First-principles data

LiGaSe2 (I-42d)
functional: r2SCAN+rVV10
ρ_calc: 4.24 g/cm^3
energy relative to the most stable decomposition products: -75 meV atom⁻¹
E_coh: 3.56 eV per atom
measured: LiGaSe2 (Pna21): density 4.24 g/cm³ (single crystal, calculated from X-ray cell)

Fr4Po2SeSn (Cm, No. 8)
functional: r2SCAN+rVV10
ρ_calc: 5.89 g/cm^3
energy relative to the most stable decomposition products: 49 meV atom⁻¹